Formula & Symmetry & System & Functional & Remark & Result \\
\hline
Bi2O2Se & #139 & (101) surface plane, 11.0 Å slab & PBE0@PBE & - & computed electronic band gap 2.8 eV \\
ZrSnS4 & C2/m & sheet, 2 layers & PBE+D3(BJ) & - & cleavage energy 0.4 J m⁻² \\
Hf2Zr2S4TeSe3 & P1 & - & DFT (PBEsol) & - & D_calc 4.631 g/cm^3; mean NN distance 2.451 Å; cell parameter a 6.758 Å; unit cell dimension b 6.760 Å; unit cell dimension c 8.377 Å; average nearest-neighbor distance around Se (CN = 2) 2.516 Å \\
Ge4Si & Imm2 & - & PET-MAD-S 1.6 (machine-learned potential) & - & atomic volume 22 Å³ per atom \\
CuPt-ordered InP0.5As0.5 & #160 & neutral V(As), 28-atom simulation cell & BLYP & - & computed largest energy gap near the Fermi level 0.869 eV; computed energy separation between the highest filled and lowest empty states 0.000 eV \\
ordered Mg0.5Zn0.125Cd0.375Te & #160 & - & r2SCAN meta-GGA & doubtful: it includes the strain energy of another functional's geometry & mixing enthalpy with respect to R3m MgCdTe2 and R3m MgZnTe2 1.478 meV per atom \\
NiCuAl & P3m1 & neutral Al-on-Ni antisite, 27-atom cell, from the pure elements & r2SCAN meta-GGA & doubtful: it includes the strain energy of another functional's geometry & energy of formation -0.7 eV \\
ZrO2 & #29 & (100) surface plane, 10.5 Å slab & PW91 & - & valence band maximum below the vacuum level 7.4 eV \\
ordered ZnSe0.25S0.75 & #215 & - & r2SCAN+D3(BJ) & - & computed largest energy gap near the Fermi level 2.401 eV; computed energy separation between the highest filled and lowest empty states 2.401 eV \\
NaSbO2 & #15 & (001) surface plane, 8.7 Å slab & TPSS & - & CBM depth below vacuum 2.6 eV \\
FeSi-type OsSi & - & (001) surface plane, 4.7 Å slab & DFT (PBE) & doubtful: it includes the strain energy of another functional's geometry & γ_surf 2.4 J m⁻² \\
In5GaSe6 & #8 & two-dimensional (2D) nanosheet, 1L nanosheet & r2SCAN+D3(BJ) & - & ΔE_f -0.6 eV/atom \\
rutile VO2 & #136 & Bi(V), 25% Bi doping, +2.4% biaxial strain in the (001) plane & DFT (PBE) & - & cell parameter a 4.696 Å; unit cell dimension c 3.098 Å; average distance from the dopant site to its 6 nearest neighbors 2.240 Å; ΔV_atom/V_atom 10.46 % \\
Mg2ZnSi3N6 & P31m & - & DFT (PBE) & - & atomic volume 11 Å³ per atom \\
zinc-blende TiC & F-43m & (110) surface, 6.7 Å film & DFT (PBE) & - & valence band maximum below the vacuum level 3.8 eV \\
Cu & #225 & Al(Cu), 1-in-27 replacement & DFT (PBEsol) & doubtful: the k-mesh, or the interpolation on it, may be too coarse & density of states within about 0.4 eV of the Fermi energy 0.327 states/eV per atom \\